According to r²SCAN, Sr2ScS3 (space group P-3m1, No. 164) has an interband ε2 (0.5 eV) of 0.05, an interband ε2 (0.75 eV) of 0.43, an interband ε2 (1 eV) of 11, an interband ε2 (1.25 eV) of 9.3, an interband ε2 (1.5 eV) of 3.6 and an interband ε2 (2 eV) of 0.80.
According to r²SCAN, CaCu2BS4 (space group I-42m, No. 121) has an interband ε2 (3 eV) of 0.96 and an interband ε2 (5 eV) of 7.0.
At the r²SCAN level, LaZrCu (space group Cmcm, No. 63) shows an interband ε2 (0.5 eV) of 71, an interband ε2 (0.75 eV) of 55, an interband ε2 (1 eV) of 34, an interband ε2 (1.25 eV) of 30, an interband ε2 (1.5 eV) of 28 and an interband ε2 (2 eV) of 22.
At the r²SCAN level, RuCuZnAl (space group Pmmm, No. 47) shows an interband ε2 (3 eV) of 12 and an interband ε2 (5 eV) of 7.3.